r²SCAN run on monoclinic NiZrHfP (P2_1/m) (remark: metallic, and in good metals electrons carry most of the heat) finished: K/G = 1.70, speed of longitudinal sound waves = 5.76 km s⁻¹, transverse wave speed cT = 3.31 km s⁻¹, average elastic wave velocity vm = 3.68 km s⁻¹, Debye temperature (ΘD) = 431 K, minimum lattice contribution to the thermal conductivity = 1.1 W/(m K)
r²SCAN run on orthorhombic WLa3C3 (Cmcm) (remark: metallic, and in good metals electrons carry most of the heat) finished: K/G = 2.14, speed of longitudinal sound waves = 4.52 km s⁻¹, transverse wave speed cT = 2.42 km s⁻¹, average elastic wave velocity vm = 2.71 km s⁻¹, Debye temperature (ΘD) = 296 K, minimum lattice contribution to the thermal conductivity = 0.70 W/(m K)
r²SCAN+rVV10 run on tetragonal Bi2CoLa4 (I4/mmm) (remark: metallic, and in good metals electrons carry most of the heat) finished: K/G = 1.98, speed of longitudinal sound waves = 3.48 km s⁻¹, transverse wave speed cT = 1.91 km s⁻¹, average elastic wave velocity vm = 2.13 km s⁻¹, Debye temperature (ΘD) = 200 K, minimum lattice contribution to the thermal conductivity = 0.41 W/(m K)
r²SCAN run on La2AgSi2 (C2/m) (remark: metallic, and in good metals electrons carry most of the heat) finished: K/G = 1.79, speed of longitudinal sound waves = 4.55 km s⁻¹, transverse wave speed cT = 2.57 km s⁻¹, average elastic wave velocity vm = 2.86 km s⁻¹, Debye temperature (ΘD) = 293 K, minimum lattice contribution to the thermal conductivity = 0.64 W/(m K)
r²SCAN run on tetragonal Zn2AgPd9 (P4/mmm) (remark: metallic, and in good metals electrons carry most of the heat) finished: K/G = 4.14, speed of longitudinal sound waves = 4.44 km s⁻¹, transverse wave speed cT = 1.90 km s⁻¹, average elastic wave velocity vm = 2.14 km s⁻¹, Debye temperature (ΘD) = 260 K, minimum lattice contribution to the thermal conductivity = 0.76 W/(m K)
r²SCAN+U run on CaMg6NiO8 (P4/mmm) finished: K/G = 1.35, speed of longitudinal sound waves = 9.04 km s⁻¹, transverse wave speed cT = 5.51 km s⁻¹, average elastic wave velocity vm = 6.09 km s⁻¹, Debye temperature (ΘD) = 844 K, minimum lattice contribution to the thermal conductivity = 2.4 W/(m K)
r²SCAN run on Ta10Ga6C (P-31m) (remark: metallic, and in good metals electrons carry most of the heat) finished: K/G = 1.77, speed of longitudinal sound waves = 5.10 km s⁻¹, transverse wave speed cT = 2.90 km s⁻¹, average elastic wave velocity vm = 3.22 km s⁻¹, Debye temperature (ΘD) = 382 K, minimum lattice contribution to the thermal conductivity = 0.96 W/(m K)
r²SCAN run on tetragonal Au3RuHf2 (P4mm) (remark: metallic, and in good metals electrons carry most of the heat) finished: K/G = 2.74, speed of longitudinal sound waves = 4.06 km s⁻¹, transverse wave speed cT = 2.01 km s⁻¹, average elastic wave velocity vm = 2.26 km s⁻¹, Debye temperature (ΘD) = 258 K, minimum lattice contribution to the thermal conductivity = 0.66 W/(m K)